DFT results

Crystal; System; Theory; Result
product complex of the gas-phase protolysis Pt(MeCp)(CH3)3 + CH3SH → Pt(CH3S)(CH3)3 + MeCpH; "singlet; MeCpH: 1-methylcyclopentadiene"; ωB97X-D3(BJ); "H-C distance (bond that the reaction forms) 1.10 Å; H-C Mayer bond order (bond that the reaction forms) 0.92"
gas-phase protonolysis TS for Al(CH3)2Cl + CH3C(O)OH → Al(CH3C(O)O)(CH3)Cl + CH4; singlet path; ωB97X-D3(BJ); "H-C distance (forming bond) 1.44 Å; H-C Mayer bond order (forming bond) 0.42"
transition state of the gas-phase protolysis Sc(Me-amd)Cp2 + N2H4 → Sc(Me-amd)(NH2NH)Cp + CpH; "singlet path; Me-amd: N,N'-dimethylacetamidinate"; ωB97X-D3(BJ); "H-C distance (forming bond) 1.29 Å; H-C Mayer bond order (forming bond) 0.61"
the transition state of the gas-phase protolysis Ni(CH2CHCH2)Cp + H2O2 → Ni(OOH)Cp + CH3CHCH2; triplet path; ωB97X-D3(BJ); "H-C distance (forming bond) 1.43 Å; H-C Mayer bond order (forming bond) 0.50"
gas-phase TS for protolytic formation of Pt(CH2CHCH2)(CH3S) from Pt(CH2CHCH2)2 and CH3SH with release of CH3CHCH2; singlet path; ωB97X-D3(BJ); "H-C distance (forming bond) 1.43 Å; H-C Mayer bond order (forming bond) 0.44"
the transition state of the gas-phase protolysis AlH(CH3O)(CH3) + CH3OH → AlH(CH3O)2 + CH4; singlet path; ωB97X-D3(BJ); "H-C distance (forming bond) 1.47 Å; H-C Mayer bond order (forming bond) 0.39"
transition state of the gas-phase protolysis MoCp2Cl2 + N2H4 → Mo(NH2NH)CpCl2 + CpH; triplet path, step 1 of 2; ωB97X-D3(BJ); "H-C distance (bond that the reaction forms) 1.99 Å; H-C Mayer bond order (bond that the reaction forms) 0.15"
the transition state of the gas-phase reaction Ru(C2H5)Cp(CO)2 + C6H5OH → Ru(OC6H5)Cp(CO)2 + C2H6; "singlet path, step 1 of 2; second reactant: a molecular model of a phenolic hydroxyl; surface modeled: an oxidised carbon mask, or a resist"; ωB97X-D3(BJ); "H-C distance (bond that the reaction forms) 1.28 Å; H-C Mayer bond order (bond that the reaction forms) 0.48"
transition state of the gas-phase protolysis Ti(CH3)2Cp2 + N2H4 → Ti(NH2NH)(CH3)Cp2 + CH4; singlet path; ωB97X-D3(BJ); "H-C distance (forming bond) 1.45 Å; H-C Mayer bond order (forming bond) 0.53"
the transition state of the gas-phase protolysis Ga(CH3)2Cl + HCl → Ga(CH3)Cl2 + CH4; singlet path; ωB97X-D3(BJ); "H-C distance (forming bond) 1.54 Å; H-C Mayer bond order (forming bond) 0.28"
the transition state of the gas-phase protolysis InCp + CH3OH → In(CH3O) + CpH; singlet path; ωB97X-D3(BJ); "H-C distance (forming bond) 1.31 Å; H-C Mayer bond order (forming bond) 0.58"
product complex of the gas-phase protolysis Ir(cod)Cp + HI → Ir(cod)I + CpH; "singlet; cod: 1,5-cyclooctadiene"; ωB97X-D3(BJ); "H-C distance (bond that the reaction forms) 1.09 Å; H-C Mayer bond order (bond that the reaction forms) 0.95"
the transition state of the gas-phase protolysis Ru(dmpd)2 + CH3OH → Ru(CH3O)(dmpd) + Hdmpd; "singlet path; Hdmpd: 2,4-dimethyl-1,3-pentadiene, dmpd: 2,4-dimethylpentadienyl"; ωB97X-D3(BJ); "H-C distance (forming bond) 1.32 Å; H-C Mayer bond order (forming bond) 0.60"
the transition state of the gas-phase protolysis Pt(MeCp)(CH3)3 + CH3C(O)OH → Pt(CH3C(O)O)(MeCp)(CH3)2 + CH4; singlet path; ωB97X-D3(BJ); "H-C distance (forming bond) 1.41 Å; H-C Mayer bond order (forming bond) 0.44"
gas-phase reaction CoCp2 + C6H5OH → Co(OC6H5)Cp + CpH; "second reactant: a molecular model of a phenolic hydroxyl; surface modeled: an oxidised carbon mask, or a resist"; ωB97X-D3(BJ); "H-C distance (new bond in the second product) 1.11 Å; H-C Mayer bond order (new bond in the second product) 0.92"
pre-reactive complex for the protonolysis reaction Al(C2H5)2(CH3O) + CH3OH → Al(C2H5)(CH3O)2 + C2H6 in the gas phase; singlet; ωB97X-D3(BJ); "H-C distance (bond that the reaction forms) 3.57 Å; H-C Mayer bond order (bond that the reaction forms) 0.00"